Calculated properties

HSE06 hybrid DFT predicts that the (010) surface of Sr2FeNbO6 [P21/c] (11.1 Å film) (remark: not the ground state) has an ionization energy of 6.31 eV.

HSE06 hybrid DFT gives the (110) facet of RuFeP4 [P2/m, monoclinic] (4.9 Å thick film) (remark: doubtful: it includes the strain energy of another functional's geometry) a surface energy of 1.09 J/m2.

AM05 gives Hf4BC3 [Pm-3m, cubic] a density of states within about 0.4 eV of the Fermi energy of 0.260 states/eV per atom.

DFT (PBEsol) gives V6CrMo3Al2 [I4mm, tetragonal] a volume per atom of 13.7 A^3/atom.

DFT (PBEsol) predicts that Cd4HgSeTe4 [Cm] has a minimum optical phonon frequency ω_min at the Γ point (imaginary modes negative) of 22.71 cm^-1.

PET-OMat-S (machine-learned potential) gives Y substituting for Tm in TmAl2 [Fd-3m] (1 in 8) a ΔE_sub of -0.09 eV.

r²SCAN+SOC predicts that the (11-20) facet of Sr2CuSi [R3m, rhombohedral] (8.3 Å thick film) (remark: doubtful: it includes the strain energy of another functional's geometry) has a surface energy of 0.71 J/m2.

r2SCAN meta-GGA gives Ru replacing Sc in wolframite-type ScTaO4 (1-in-4 replacement) a M_tot per cell of 1 μB and a highest spin magnetic moment among all atomic sites of 0.708 μB.

B1WC predicts that Mg replacing Li (4-fold site) in K2Li3I5 [C2/m, monoclinic] (1-in-9 replacement) has a theoretical widest band gap in the vicinity of the Fermi level of 3.015 eV, a theoretical ε(lowest unoccupied) − ε(highest occupied) of 1.258 eV, a M_tot per cell of 1 μB and a highest spin magnetic moment among all atomic sites of 0.146 μB.

r2SCAN meta-GGA gives a (110) film of BaGa2Al4 (about 9 Å thick (on the ordered crystal's own axes)) (remark: doubtful) a density of states within about 0.2 eV of the Fermi energy of 0.333 states/eV per atom.

Experimentally, CoFe (Pm-3m) has an ordered moment of 3 μB (CuZn type, for Fe, ordered state). r2SCAN meta-GGA gives B2 CoFe [Pm-3m] a density of states within about 0.4 eV of the Fermi energy of 0.411 states/eV per atom, a spin polarization P close to the Fermi level of -35.82 % and a highest spin magnetic moment among all atomic sites of 3.098 μB.

r2SCAN meta-GGA predicts that CaAgZnSi2 [I-4m2, tetragonal] has a lattice parameter a of 4.186 Å and a length of lattice vector c of 10.50 Å.

DFT (PBEsol) gives the (10-10) facet of CoV [P63/mmc, hexagonal] (4.1 Å thick film) a magnetization M of 0.07 μB/atom.

DFT-LDA predicts that AsTe2 [C2/m, monoclinic] has a theoretical ε(lowest unoccupied) − ε(highest occupied) of 0.000 eV.

DFT (PBEsol) predicts that FeSi-type PdAl (remark: doubtful) has a density of states within about 0.2 eV of the Fermi energy of 0.248 states/eV per atom.

DFT (PBEsol) predicts that Co2Pt3Ni [P-3m1] has a minimum optical phonon frequency ω_min at the Γ point (imaginary modes negative) of 69.96 cm^-1.